| formula | case | functional | remark | result |
|---|---|---|---|---|
| am-InGaZnO4 with a surface OH concentration of 6.9 per nm² | surface Ga atom (bonded to 4 O, and to N of the adsorbate; 0.8 Å below the adsorbate-free surface's top heavy atom) beside intact adsorbed Hf(NEtMe)4, coverage 0.43 × 10¹⁴ cm⁻² | r2SCAN+rVV10 | one small patch, and a learned potential made the glass; the surface is metastable, as it has a lower form; at best metastable, as a reacted form is lower | shortest bond length Ga-O 1.87 Å; longest bond length Ga-O 1.98 Å; bond length Ga-N (to the adsorbate) 2.00 Å |
| clean β-Ga2O3(010) slab | surface Ga atom (bonded to 3 O, and to Cl of the adsorbate; 0.3 Å below the adsorbate-free surface's top heavy atom) beside reacted MoO2Cl2 (split into ClMoO2 (on Ga and O) and Cl (on Ga)), coverage 0.73 × 10¹⁴ cm⁻² | r2SCAN+rVV10 | the surface is metastable, as it has a lower form; other products may be lower | shortest bond length Ga-O 1.77 Å; longest bond length Ga-O 1.95 Å; bond length Ga-Cl (to the adsorbate) 2.17 Å |